Computed values

Q: What does HSE12s give for Ag4Zn5 (No. 139)?
A: The density of states within about 0.4 eV of the Fermi level is 0.212 states/eV per atom.